Computed values

At the r2SCAN+rVV10 level, monoclinic K$_4$AuBr$_2$Cl in P2/m, #10 shows a per-atom electron population of the occupied Cl(3p) states of 5.8 and a Cl 3p-band center vs. VBM (occupied states) of -1.90 eV.
According to DFT (r2SCAN), orthorhombic silver gold antimonide Ag$_2$Au$_3$Sb in Cmmm, #65 has a per-atom electron population of the occupied Ag(4d) states of 9.9, a normalized first moment of the occupied Ag 4d projected density of states about E$_F$ of -4.67 eV, a per-atom electron population of the occupied Au(5d) states of 9.8, a normalized first moment of the occupied Au 5d projected density of states about E$_F$ of -4.44 eV, a per-atom electron population of the occupied Sb(5s) states of 1.9 and a normalized first moment of the occupied Sb 5s projected density of states about E$_F$ of -9.39 eV.
According to DFT (r2SCAN), Y2Pd5Ag in Pbam has a per-atom electron population of the occupied Y(4d) states of 2.0, a normalized first moment of the occupied Y 4d projected density of states about E$_F$ of -2.98 eV, a per-atom electron population of the occupied Pd(4d) states of 9.3, a normalized first moment of the occupied Pd 4d projected density of states about E$_F$ of -2.92 eV, a per-atom electron population of the occupied Ag(4d) states of 9.8 and a normalized first moment of the occupied Ag 4d projected density of states about E$_F$ of -5.08 eV.
At the DFT (r2SCAN) level, monoclinic sodium americium titanium oxide NaAmTiO$_4$ in P2$_1$/m, #11 shows a per-atom electron population of the occupied O(2p) states of 4.9 and a normalized first moment of the occupied O 2p projected density of states about E$_F$ of -4.18 eV.
At the r2SCAN+rVV10 level, triclinic cadmium aluminum chloride CdAlCl$_4$ in P$\bar{1}$, #2 shows a per-atom electron population of the occupied Cd(4d) states of 10, a Cd 4d-band center vs. VBM (occupied states) of -7.44 eV, a per-atom electron population of the occupied Al(3p) states of 1.5, a per-atom electron population of the occupied Cl(3p) states of 5.5 and a Cl 3p-band center vs. VBM (occupied states) of -3.08 eV.
According to DFT (r2SCAN), rhombohedral scandium iron germanide ScFe$_6$Ge$_4$ in R$\bar{3}$m, #166 has a per-atom electron population of the occupied Sc(3d) states of 2.1, a normalized first moment of the occupied Sc 3d projected density of states about E$_F$ of -2.47 eV, a per-atom electron population of the occupied Fe(3d) states of 6.8, a normalized first moment of the occupied Fe 3d projected density of states about E$_F$ of -2.98 eV, a per-atom electron population of the occupied Ge(4s) states of 1.5 and a normalized first moment of the occupied Ge 4s projected density of states about E$_F$ of -9.65 eV.
At the DFT (r2SCAN) level, tetragonal intermetallic Sr$_2$CuAu$_4$Sn$_3$ in P$\bar{4}$m2, #115 shows a per-atom electron population of the occupied Cu(3d) states of 9.8, a normalized first moment of the occupied Cu 3d projected density of states about E$_F$ of -2.26 eV, a per-atom electron population of the occupied Au(5d) states of 9.7, a normalized first moment of the occupied Au 5d projected density of states about E$_F$ of -4.98 eV, a per-atom electron population of the occupied Sn(5s) states of 1.6 and a normalized first moment of the occupied Sn 5s projected density of states about E$_F$ of -7.60 eV.
At the DFT (r2SCAN) level, orthorhombic Ra$_2$Si$_5$N$_8$ in Pmn2$_1$, #31 shows a per-atom electron population of the occupied Si(3p) states of 1.2, a Si 3p-band center vs. VBM (occupied states) of -5.09 eV, a per-atom electron population of the occupied N(2p) states of 4.6 and a N 2p-band center vs. VBM (occupied states) of -3.31 eV.
According to DFT (r2SCAN), rhombohedral intermetallic Mg$_4$Pt$_2$Cu in R$\bar{3}$m, #166 has a per-atom electron population of the occupied Pt(5d) states of 9.5, a normalized first moment of the occupied Pt 5d projected density of states about E$_F$ of -3.35 eV, a per-atom electron population of the occupied Cu(3d) states of 9.9 and a normalized first moment of the occupied Cu 3d projected density of states about E$_F$ of -2.92 eV.
At the r2SCAN+rVV10 level, monoclinic CsSeO$_2$F in P2$_1$/m, #11 shows a per-atom electron population of the occupied F(2p) states of 5.6 and a F 2p-band center vs. VBM (occupied states) of -3.60 eV.
According to r2SCAN+rVV10, triclinic Sc(OH)I$_2$·5H$_2$O in P$\bar{1}$, #2 has a per-atom electron population of the occupied Sc(3d) states of 1.1, a Sc 3d-band center vs. VBM (occupied states) of -4.61 eV, a per-atom electron population of the occupied O(2p) states of 5.0, an O 2p-band center vs. VBM (occupied states) of -5.14 eV, a per-atom electron population of the occupied H(1s) states of 0.4 and a H 1s-band center vs. VBM (occupied states) of -7.93 eV.
According to DFT (r2SCAN), hexagonal molybdenum manganese gallium carbide MoMnGaC in P$\bar{6}$m2, #187 has a per-atom electron population of the occupied Mo(4d) states of 5.2, a normalized first moment of the occupied Mo 4d projected density of states about E$_F$ of -3.68 eV, a per-atom electron population of the occupied Mn(3d) states of 5.6, a normalized first moment of the occupied Mn 3d projected density of states about E$_F$ of -3.12 eV, a per-atom electron population of the occupied Ga(4s) states of 1.1 and a normalized first moment of the occupied Ga 4s projected density of states about E$_F$ of -7.01 eV.
According to DFT (r2SCAN), monoclinic intermetallic Au$_3$In$_2$Sn$_2$ in C2/m, #12 has a per-atom electron population of the occupied Sn(5s) states of 1.6, a normalized first moment of the occupied Sn 5s projected density of states about E$_F$ of -7.05 eV, a per-atom electron population of the occupied Sn(5p) states of 2.5 and a normalized first moment of the occupied Sn 5p projected density of states about E$_F$ of -3.17 eV.
According to DFT (r2SCAN), hexagonal gold niobium sulfide AuNbS$_2$ in P6$_3$/mmc, #194 has a per-atom electron population of the occupied Au(5d) states of 9.6, a normalized first moment of the occupied Au 5d projected density of states about E$_F$ of -4.06 eV, a per-atom electron population of the occupied Nb(4d) states of 4.2, a normalized first moment of the occupied Nb 4d projected density of states about E$_F$ of -3.26 eV, a per-atom electron population of the occupied S(3p) states of 4.5 and a normalized first moment of the occupied S 3p projected density of states about E$_F$ of -4.55 eV.
At the DFT (r2SCAN) level, monoclinic Pd$_5$TeSe$_8$ in Cm, #8 shows a per-atom electron population of the occupied Se(4p) states of 4.3 and a normalized first moment of the occupied Se 4p projected density of states about E$_F$ of -3.67 eV.
According to DFT (r2SCAN), monoclinic intermetallic Y$_2$Pt$_2$In$_3$ in C2/m, #12 has a per-atom electron population of the occupied In(5p) states of 2.2 and a normalized first moment of the occupied In 5p projected density of states about E$_F$ of -3.16 eV.